Simulation summary

CoNS (Pca21); HSE; computed band gap: 2.60 eV
CsNi3Se2S2 (P-3m1); GGA-PBE; volume: 25.9 Å³/atom